Computed values

crystal & system & theory & remark & initial-state ΔBE(O 1s) vs. the O mean in the defect-free film [eV] & initial-state O 1s core-level shift (CLS) from the same atom's binding energy in the pristine structure [eV] \\
\hline
a-InGaZnO$_4$ & O atom (bonded to 2 In and 2 Ga; to 2 In and 1 Ga without the defect; 3.55 Å from the defect) at interstitial H (charge +1; as a hydroxyl; nearest metals Ga at 2.5 Å, In at 2.7 Å, In at 2.8 Å, Ga at 3.1 Å and In at 3.1 Å) & r²SCAN & not checked against measurements; a learned potential made the glass; without the cell's charged background, about 0.2 eV higher per unit of positive charge; with the core hole its sign may differ & -0.24 & 0.42 \\